Computed values

formula, space group, system, functional, result
trigonal AlCNbZr, P-3m1, "(11-20) face, film thickness 8.0 Å", r2SCAN+rVV10+SOC, surface energy 2.53 J m-2
hexagonal AsFeTi, P-62m, -, PBEsol, cell parameter a 6.087 angstrom; c-axis lattice parameter 3.667 angstrom; density 7.564 g/cm3; average nearest-neighbor distance ⟨dNN⟩ 2.424 angstrom; mean bond length at the Ti site for 15-fold coordination 2.838 angstrom